Within r2SCAN meta-GGA, Nb2WZn (P4/mmm) is found to have a volume per atom of 16.5 Å3/atom.

Within DFT (PBEsol), CdMgSe2 (P-4m2) (under biaxial strain of +0.75% in the (100) plane) is found to have a volume per atom of 27.3 Å3/atom.